Calculated properties

α-Al2O3 (R-3c), vacancy of Al next to interstitial H, charge -1, spin 1/2, about C1 symmetry, nucleus: Al with 6 O at 1.85 to 1.97 Å, 3.99 Å from the atom with the most spin
functional: DD-PBE0 on HSE06 geometries
²⁷Al quadrupolar coupling constant: 2.69 MHz
net spin within the atom's Voronoi cell: 0.005 electrons

w-AlN, O–vacancy complex (O_N–V_Al), charge 0, spin 1, about Cs symmetry, nucleus: Al with 4 N at 1.83 to 1.92 Å, 4.54 Å from the atom with the most spin
functional: HSE06
²⁷Al quadrupolar coupling constant: -6.11 MHz
nuclear quadrupole coupling asymmetry η: 0.32
net spin within the atom's Voronoi cell: 0.002 electrons
integrated s spin density inside the atomic PAW sphere: -0.001 electrons
integrated p spin density inside the atomic PAW sphere: -0.001 electrons
integrated d spin density inside the atomic PAW sphere: 0.002 electrons